Sr2CaSnTe3Se (space group Pm); LDA (VWN) (remark: doubtful: it includes the strain energy of another functional's geometry); energy of mixing from Sr2CaSnTe4 and Sr2CaSnSe4 in the P2/m structure 13.57 meV/atom